Computed values

a-SiCN:H with 39 at.% H (modeled as Si<sub>36</sub>N<sub>22</sub>C<sub>28</sub>H<sub>54</sub>), one H2 molecule, most stable site in a single supercell, center 2.32 Å from the nearest unperturbed host atom, shortest guest–host distance d(H–H) = 2.29 Å
functional: r2SCAN on r2SCAN+rVV10 geometries
remark: not checked against measurements; the glass is a bond-switching model
solution energy (from the free gas, negative if bound): -0.01 eV

single La atom inserted into the a-Si:H network at 10 at.% H, charge +2, Fermi level at the gap centre, ⟨lowest-energy site⟩ averaged over the simulation cells
functional: r2SCAN+rVV10 on r2SCAN geometries
remark: not checked against measurements; a learned potential made the glass; charge or spin leaves the guest in some cells; the glass settled further in some cells
solution energy (against bulk La): -1.50 eV
solution energy (against a free La atom): -5.72 eV

single Ge impurity atom in fluorosilicate glass (FSG) (SiOF) with 7% F, charge state 0, averaged over the lowest-energy site in each cell
functional: PBEsol on r2SCAN geometries
remark: not checked against measurements; the glass is a bond-switching model
solution energy (against bulk Ge): 2.89 eV
solution energy (against a free Ge atom): -1.26 eV

TaB2 (space group P6/mmm), Co on Ta's site
functional: RPBE on r2SCAN geometries
remark: not checked against measurements
solution energy (against bulk Co and bulk Ta): 0.89 eV

amorphous organosilicate dielectric (SiCOH) averaging 0.67 methyl groups per silicon atom (simulated as Si<sub>27</sub>C<sub>18</sub>O<sub>45</sub>H<sub>54</sub>), one CO molecule, lowest-energy site in one cell, centered 2.99 Å from the nearest atom of the pristine glass, shortest contact C–H 2.83 Å
functional: rev-vdW-DF2 on r2SCAN+rVV10 geometries
remark: not checked against measurements; the glass is a bond-switching model
solution energy (from the free gas, negative if bound): -0.28 eV

a-SiCN:H with 21 at.% H (modeled as Si<sub>46</sub>N<sub>32</sub>C<sub>26</sub>H<sub>28</sub>), one Kr atom, lowest-energy site in one cell, centered 2.08 Å from the nearest atom of the pristine glass, shortest contact Kr–H 2.63 Å
functional: PBE0-D3(BJ) on r2SCAN+rVV10 geometries
remark: not checked against measurements; the glass is a bond-switching model; bonds of the glass change
solution energy (from the free gas, negative if bound): -0.17 eV

Al<sub>3</sub>Sc (space group Pm-3m, No. 221), Cl in an interstitial position, lowest-energy site, Cl referenced to HCl with H<sub>2</sub> as by-product
functional: RPBE on rescaled r2SCAN geometries
remark: not checked against measurements
solution energy (without zero-point energy): 4.31 eV
solution energy (with zero-point energy from r2SCAN): 4.30 eV

a-SiO<sub>2</sub> with OH:Si = 1:6 (Si<sub>36</sub>O<sub>75</sub>H<sub>6</sub> cell), one N2 molecule, lowest-energy site in one cell, centered 3.23 Å from the nearest atom of the pristine glass, shortest contact N–O 3.16 Å
functional: r2SCAN+rVV10
remark: not checked against measurements; the glass is a bond-switching model
solution energy (from the free gas, negative if bound): -0.33 eV
zero-point correction to the solution energy: 0.02 eV

TiSi<sub>2</sub> (space group Fddd, No. 70), Hf substitutional on Ti
functional: optB86b-vdW on r2SCAN geometries
remark: not checked against measurements
solution energy (against bulk Hf and bulk Ti): 0.35 eV

amorphous SiO<sub>2</sub> (low density), one HCl molecule, lowest-energy site in one cell, centered 3.27 Å from the nearest atom of the pristine glass, shortest contact H–O 2.00 Å
functional: r2SCAN+rVV10
remark: not checked against measurements; the glass is a bond-switching model
solution energy (from the free gas, negative if bound): -0.40 eV
zero-point correction to the solution energy: 0.04 eV

Cu atom dissolved interstitially in amorphous CaMgSi<sub>2</sub>O<sub>6</sub>, charge +2, Fermi level at the gap centre, ⟨lowest-energy site⟩ averaged over the simulation cells
functional: HSE06 on r2SCAN geometries
remark: not checked against measurements; a learned potential made the glass
solution energy (against a free Cu atom): -1.50 eV

TiAl3 (space group I4/mmm), interstitial B, most stable site, B taken from B2H6 with release of H2
functional: r2SCAN+rVV10 on rescaled r2SCAN geometries
remark: not checked against measurements
solution energy (without zero-point energy): 0.96 eV
solution energy (with zero-point energy from r2SCAN): 0.61 eV

La atom dissolved interstitially in amorphous LaAlO<sub>3</sub>, charge +2, Fermi level at the gap centre, ⟨lowest-energy site⟩ averaged over the simulation cells
functional: DD-PBE0 on r2SCAN geometries
remark: not checked against measurements; a learned potential made the glass; charge or spin leaves the guest in some cells
solution energy (against a free La atom): -7.09 eV

RuAl (space group Pm-3m, No. 221), Sn substitutional on Ru, rich limits from the elemental reference phases or the onset of spontaneous vacancy formation, neglecting secondary compound phases
functional: DFT-r2SCAN
remark: not checked against measurements; may not be converged with the cell's size
solution energy (Ru-rich, Sn from bulk Sn): 1.03 eV
solution energy (Al-rich, Sn from bulk Sn): -0.39 eV

NiSi (space group Pnma, No. 62), F trapped at a vacancy of Ni, F adjacent to 2 Si, relative to the defect-free crystal and gas-phase F<sub>2</sub>, pure Ni as reservoir for the removed Ni
functional: DFT-r2SCAN
remark: not checked against measurements
solution energy (without zero-point energy): 0.78 eV
solution energy (with zero-point energy): 0.80 eV

amorphous SiOCN with 11 at.% H (Si<sub>40</sub>O<sub>40</sub>N<sub>18</sub>C<sub>10</sub>H<sub>14</sub> model), one HF molecule, lowest-energy site in one cell, centered 2.15 Å from the nearest atom of the pristine glass, shortest contact H–O 1.58 Å
functional: PBE0-D3(BJ) on r2SCAN+rVV10 geometries
remark: not checked against measurements; the glass is a bond-switching model; for the intact gas, which may also react with the glass
solution energy (from the free gas, negative if bound): -0.58 eV

organosilicate glass (SiCOH) with CH3/Si = 1/3 (Si<sub>30</sub>C<sub>10</sub>O<sub>55</sub>H<sub>30</sub> model), one triplet O2 molecule, lowest-energy site in one cell, centered 2.65 Å from the nearest atom of the pristine glass, shortest contact O–H 2.66 Å
functional: r2SCAN+rVV10
remark: not checked against measurements; the glass is a bond-switching model; the search can miss sites where the gas takes an electron or reacts
solution energy (from the free gas, negative if bound): -0.25 eV
zero-point correction to the solution energy: 0.02 eV

amorphous Si4O5N2, one H2O molecule, at one cell's lowest site, centred 2.3 Å from the nearest atom of the undisturbed glass, closest contact H to O 1.82 Å
functional: r2SCAN on r2SCAN+rVV10 geometries
remark: not checked against measurements; a learned potential made the glass; for the intact gas, which may also react with the glass
solution energy (from the free gas, negative if bound): -0.43 eV

Ru (space group P6<sub>3</sub>/mmc, No. 194), Br trapped at a vacancy, relative to the vacancy-free host, Br adjacent to 12 Ru, HBr as Br source and H<sub>2</sub> as by-product
functional: RPBE on rescaled r2SCAN geometries
remark: not checked against measurements
solution energy (without zero-point energy): 4.60 eV
solution energy (with zero-point energy from r2SCAN): 4.60 eV

hydrogenated amorphous silicon carbide (a-SiC:H, 42 at.% H, Si<sub>40</sub>C<sub>44</sub>H<sub>60</sub> cell), one Cl2 molecule, lowest-energy site in one cell, centered 2.67 Å from the nearest atom of the pristine glass, shortest contact Cl–H 2.07 Å
functional: rev-vdW-DF2 on r2SCAN+rVV10 geometries
remark: not checked against measurements; the glass is a bond-switching model; for the intact gas, which may also react with the glass
solution energy (from the free gas, negative if bound): -0.52 eV

W (space group Im-3m, No. 229), P trapped at a vacancy, P coordination: 14 W, incl. E<sub>f</sub>(vacancy), P source: P2 gas
functional: RPBE on rescaled r2SCAN geometries
remark: not checked against measurements
solution energy (without zero-point energy): 0.66 eV
solution energy (with zero-point energy from r2SCAN): 0.66 eV

Li atom dissolved interstitially in amorphous TiN, geometry-optimized from the largest cavities, site average
functional: PBEsol on r2SCAN geometries
remark: not checked against measurements; a learned potential made the glass; the glass settled further at some sites
solution energy (against bulk Li): -0.69 eV

Al atom dissolved interstitially in amorphous Zr<sub>41</sub>Si<sub>11</sub>N<sub>48</sub>, geometry-optimized from the largest cavities, site average
functional: PBEsol on r2SCAN geometries
remark: not checked against measurements; a learned potential made the glass; the glass settled further at some sites
solution energy (against bulk Al): -0.36 eV

Ni (space group Fm-3m, No. 225), N trapped at a vacancy, FM, N coordinated by 5 Ni, including the vacancy formation energy, relative to N<sub>2</sub> gas
functional: PBEsol on rescaled RPBE geometries
remark: not checked against measurements
solution energy (without zero-point energy): 1.64 eV
solution energy (with zero-point energy from RPBE): 1.66 eV

Sb interstitial in carbon-doped oxide (SiCOH) with CH3:Si = 2:3, charge -1, Fermi level at the gap centre, ⟨lowest-energy site⟩ averaged over the simulation cells
functional: r2SCAN+rVV10 on r2SCAN geometries
remark: not checked against measurements; the glass is a bond-switching model
solution energy (against bulk Sb): 3.62 eV
solution energy (against a free Sb atom): 0.83 eV

Rh (space group Fm-3m, No. 225), Cl trapped at a vacancy, relative to the vacancy-free host, Cl adjacent to 12 Rh, HCl as Cl source and H<sub>2</sub> as by-product
functional: PBEsol on rescaled r2SCAN geometries
remark: not checked against measurements
solution energy (without zero-point energy): 3.79 eV
solution energy (with zero-point energy from r2SCAN): 3.76 eV

TiN (space group Fm-3m, No. 225), F trapped at a vacancy of Ti, 3 Ti and 4 N around the F atom, energy to form the vacancy counted, F<sub>2</sub> gas as the F source, removed Ti placed in a pure Ti reservoir
functional: RPBE on rescaled r2SCAN geometries
remark: not checked against measurements
solution energy (without zero-point energy): 3.75 eV
solution energy (with zero-point energy from r2SCAN): 3.80 eV

Ti<sub>5</sub>Si<sub>3</sub> (space group P6<sub>3</sub>/mcm, No. 193), Co substitutional on Si
functional: optB86b-vdW on r2SCAN geometries
remark: not checked against measurements
solution energy (against bulk Co and bulk Si): 1.86 eV

Ga<sub>2</sub>O<sub>3</sub> in the amorphous state, one H2 molecule, lowest-energy site in one cell, centered 2.44 Å from the nearest atom of the pristine glass, shortest contact H–O 2.29 Å
functional: rev-vdW-DF2 on r2SCAN+rVV10 geometries
remark: not checked against measurements; a learned potential made the glass; for the intact gas, which may also react with the glass
solution energy (from the free gas, negative if bound): 0.13 eV

TiAlN<sub>2</sub> (space group I4<sub>1</sub>/amd, No. 141), Si in an interstitial position, alloy with ordered site occupancies
functional: optB86b-vdW on r2SCAN geometries
remark: not checked against measurements; a lower, disordered structure isn't counted
solution energy (against bulk Si): 8.91 eV

Si<sub>2</sub>N<sub>2</sub>O in the amorphous state, one Ne atom, lowest-energy site in one cell, centered 2.73 Å from the nearest atom of the pristine glass, shortest contact Ne–N 2.76 Å
functional: r2SCAN on r2SCAN+rVV10 geometries
remark: not checked against measurements; a learned potential made the glass
solution energy (from the free gas, negative if bound): 0.04 eV

Ir (space group Fm-3m, No. 225), F in an interstitial position, energetically preferred site, F with 4 neighboring Ir, referenced to F<sub>2</sub> gas
functional: RPBE on rescaled r2SCAN geometries
remark: not checked against measurements
solution energy (without zero-point energy): 4.50 eV
solution energy (with zero-point energy from r2SCAN): 4.56 eV